We ran PET-OMAD-S (machine-learned potential) on RbW2O6 (Fm-3m) and found that its bulk modulus is 222 GPa.

We ran r²SCAN+rVV10 on cubic CaF2 (Fm-3m) and found that its formation energy is -4.29 eV/atom. In the lab, it shows a formation enthalpy of -290 kcal/mol (298 K).